| Compound | Space group | Theory | Enthalpy of formation [eV per atom] |
|---|---|---|---|
| ordered Cd0.25Zn0.75O | P21 | r²SCAN+rVV10 | -1.54 |
| Ba4Nb12O19 | Pmmm | DFT (r2SCAN) | -2.68 |
| LiAl2SiB3O10 | P-1 | DFT (r2SCAN) | -2.78 |
| Ba3AlHO4 | Pnma | r²SCAN+rVV10 | -2.77 |
| MgIn10Se10S6 | P2/m | r²SCAN+rVV10 | -0.76 |
| Ba3Ga3Sn2SbO14 | P321 | DFT (r2SCAN) | -2.23 |
| ordered CdTe0.5S0.5 | I-42d | DFT (r2SCAN) | -0.67 |
| BaCd2ZnTe4 | I-42m | r²SCAN+rVV10 | -0.83 |
| Cu4Te2SeCl | I-42m | r²SCAN+rVV10 | -0.22 |
| BC35N2 | Cm | r²SCAN+rVV10 | -0.05 |
| LuPt7 | Fm-3m | DFT (r2SCAN) | -0.54 |
| LiIn2AsTe2 | I-4m2 | r²SCAN+rVV10 | -0.61 |